Computed values

1. adsorbed SiH₃SiH₂ on Ni–Si-terminated NiSi(010) (lattice constants ordered b < a < c): r²SCAN+rVV10//rev-vdW-DF2 (remark: the same calculation in rev-vdW-DF2 missed its lab check) formation energy (against SiH4(g) and H2(g)) -1.96 eV
2. Ti(CH₂) on Si/Ti-terminated Ti₅Si₃(0001): r²SCAN+rVV10//rev-vdW-DF2 (remark: the same calculation in rev-vdW-DF2 missed its lab check; run without spin, with rev-vdW-DF2's change with spin added; the program warned about an electronic state) formation energy (against Ti(s), CH4(g) and H2(g)) 0.25 eV
3. SiHI₂ adsorbed on the Si-terminated Mo₃Si(110) surface pre-covered by 17.7 Mo nm⁻², 1.35 nm² cell: RPBE//rev-vdW-DF2 (remark: the same calculation in rev-vdW-DF2 missed its lab check on clean surfaces; an adsorbed state may be short-lived) formation energy (against HI(g), SiH4(g) and H2(g)) -3.54 eV
4. atomic H on the Al-terminated (001) facet of θ-CuAl₂ pre-dosed with 8.2 N per nm², 1.46 nm² cell: rev-vdW-DF2 (remark: this method missed its lab check on clean surfaces; the surface itself rearranges; the layer rearranges into a lower form than its reference; the search may have missed a lower arrangement of the layer; may include a further rebuilding of the surface) formation energy (against H2(g)) -0.16 eV, change in adsorption energy from the clean surface (positive if weaker) -0.07 eV
5. O interstitial near the amorphous Al₂O₃/monolayer MoS₂ interface, 0.2 Å into the monolayer MoS2 from interface 1, bonded to 1 S at charge 0, bonded to 1 Al + 1 S at charge -2, Fermi level at the VBM of monolayer MoS2, against O2 molecules: HSE06+D3(BJ) (remark: one site in one model; includes a wider rearrangement of the stack; the defect moves or rebonds away from this site; not converged with the cell's size; not checked against measurements) formation energy (charge 0) -0.73 eV
6. Rh(100) with adsorbed cyclo-C(CHCH)CHCHCHCH: r²SCAN+rVV10//rev-vdW-DF2 (remark: the same calculation in rev-vdW-DF2 missed its lab check) formation energy (against CH4(g) and H2(g)) 5.58 eV
7. nitrogen substituting for oxygen in amorphous gallium zinc oxide with Ga:Zn = 5:1, at an O site originally bonded to Ga at 1.84 Å, Ga at 1.88 Å, Ga at 1.90 Å, Fermi level at the conduction band minimum, against ½N2 and ½O2: HISS (remark: a learned potential made the glass; not checked against measurements, and a related check on crystals missed; a single hole may be bound too weakly; one site in one model) formation energy (charge 0) 4.54 eV
8. hydrogen atom adsorbed on Al/Rh-terminated RhAl (110) at an AlCl precoverage of 5.9 per nm², 1.01 nm² cell: optB88-vdW//rev-vdW-DF2 (remark: the same calculation in rev-vdW-DF2 missed its lab check on clean surfaces) formation energy (against H2(g)) 0.07 eV, change in adsorption energy from the clean surface (positive if weaker) 0.51 eV
9. an N vacancy near the interface of SiO2 on GaN(1-100), 1.7 Å into the GaN from interface 1, at a site bonded to 4 Ga, Fermi level at the VBM of GaN, against N2 molecules: HSE (remark: one site in one model; the defect moves or rebonds away from this site; not checked against measurements) formation energy (charge +1) -0.39 eV
10. Pt(111) with adsorbed cyclo-C(O)CCH₂CH₂CHCCH₂CH₂: r²SCAN+rVV10//rev-vdW-DF2 (remark: the same calculation in rev-vdW-DF2 missed its lab check) formation energy (against H2O(g), CH4(g) and H2(g)) 8.26 eV
11. atomic H adsorbed on Al/Co-terminated CoAl(110) precovered with 6.6 Al(CH3) per nm², 0.91 nm² cell: optB88-vdW//rev-vdW-DF2 (remark: the same calculation in rev-vdW-DF2 missed its lab check on clean surfaces) formation energy (against H2(g)) -0.40 eV, change in adsorption energy from the clean surface (positive if weaker) 0.28 eV
12. SiH3SiH2SiH2 adsorbed on Si-terminated NbSi2(10-12) precovered with 16.9 Nb per nm², 1.53 nm² cell: optB88-vdW//rev-vdW-DF2 (remark: the same calculation in rev-vdW-DF2 missed its lab check on clean surfaces; the surface itself rearranges; the layer rearranges into a lower form than its reference; an adsorbed state may be short-lived; the layer is metastable) formation energy (against SiH4(g) and H2(g)) -3.77 eV
13. a-Ga-Zn-O (Ga:Zn = 1:2) containing an O_i defect, at a site where it rests at charge 0 as a peroxide ion, with O bonded to Zn at 1.97 Å, Ga at 2.21 Å, Zn at 2.24 Å, and O bonded to Zn at 1.93 Å, Zn at 2.00 Å, Fermi level at the conduction band minimum, against ½O2: HSE06 (relaxed in HSE06) (remark: a learned potential made the glass; not checked against measurements, and a related check on crystals missed; one site in one model; a lower form of another sort isn't counted) formation energy (charge -1) 0.16 eV
14. adsorbed CH₂N(CH₂)CH₂CH₂N on Al-terminated Ni₂Al₃(101̄1): optB88-vdW//rev-vdW-DF2 (remark: the same calculation in rev-vdW-DF2 missed its lab check) formation energy (against CH4(g), NH3(g) and H2(g)) 1.65 eV
15. atomic C adsorbed on Ru/Si-terminated CsCl-type RuSi(110) precovered with 14.4 Si per nm², 0.97 nm² cell: optB88-vdW//rev-vdW-DF2 (remark: the same calculation in rev-vdW-DF2 missed its lab check on clean surfaces; the surface itself rearranges) formation energy (against CH4(g) and H2(g)) 1.40 eV, change in adsorption energy from the clean surface (positive if weaker) -0.78 eV
16. OH adsorbed on Ni-terminated δ-Ni2Si(100) (axes b < a < c) precovered with 15.3 Si per nm², 1.05 nm² cell: r²SCAN+rVV10//rev-vdW-DF2 (remark: the same calculation in rev-vdW-DF2 missed its lab check on clean surfaces) formation energy (against H2O(g) and H2(g)) -1.15 eV, change in adsorption energy from the clean surface (positive if weaker) -0.36 eV
17. a-In-Si-O (In:Si = 5:1) containing an H_i defect, mean over sites, Fermi level at the conduction band minimum, against ½H2: r²SCAN (remark: a learned potential made the glass; not checked against measurements) formation energy (charge +1) -1.11 eV, formation energy (charge -1, counting only the hydride at -1) 1.33 eV
18. SiH3SiH2SiH2 adsorbed on Co/Si-terminated CoSi(100) precovered with 1.9 (Cp) per nm², 1.56 nm² cell: RPBE//rev-vdW-DF2 (remark: the same calculation in rev-vdW-DF2 missed its lab check on clean surfaces; an adsorbate has partly split) formation energy (against SiH4(g) and H2(g)) -1.47 eV
19. interstitial H in amorphous In-Mg-Zn oxide (In:Mg:Zn = 3:1:2), mean over sites, Fermi level at the conduction band minimum, against ½H2: HISS (remark: a learned potential made the glass; not checked against measurements) formation energy (charge +1) -0.53 eV, formation energy (charge -1, counting only the hydride at -1) 0.76 eV
20. CHOH adsorbed on F-precovered Ir(211) with 12.8 F atoms per nm², 1.09 nm² cell: optB88-vdW//rev-vdW-DF2 (remark: the same calculation in rev-vdW-DF2 missed its lab check on clean surfaces) formation energy (against CH4(g), H2O(g) and H2(g)) 0.29 eV, change in adsorption energy from the clean surface (positive if weaker) -0.18 eV
21. C2H5 adsorbed on Ru(0001) precovered with 1.9 (MeCp) per nm², 1.59 nm² cell: r²SCAN+rVV10//rev-vdW-DF2 (remark: the same calculation in rev-vdW-DF2 missed its lab check on clean surfaces) formation energy (against CH4(g) and H2(g)) 0.92 eV
22. adsorbed BH₂ on Mo(110) (cyclopentadienyl precoverage 2.3 nm⁻²), 1.75 nm² cell: optB88-vdW//rev-vdW-DF2 (remark: the same calculation in rev-vdW-DF2 missed its lab check on clean surfaces) formation energy (against BH3(g) and H2(g)) -2.39 eV
23. vacant As site near the interface of Al₂O₃ with As-terminated GaAs(001), 3.6 Å into the GaAs from interface 1, the upper As-terminated (001) face of GaAs against Al2O3, at a site bonded to 4 Ga, Fermi level at the VBM of GaAs, against grey As: HSE (remark: one site in one model; includes a wider rearrangement of the stack; the defect moves or rebonds away from this site; not checked against measurements) formation energy (charge +1) 2.44 eV
24. AlH(CH₃) coadsorbed with a pre-existing acetylacetonate adlayer (2.5 acac per nm²) on an Al/Sc-terminated Al₃Sc(111) slab, 2.03 nm² cell, acac: acetylacetonate: optB88-vdW//rev-vdW-DF2 (remark: the same calculation in rev-vdW-DF2 missed its lab check on clean surfaces) formation energy (against Al(s) and CH4(g)) -0.81 eV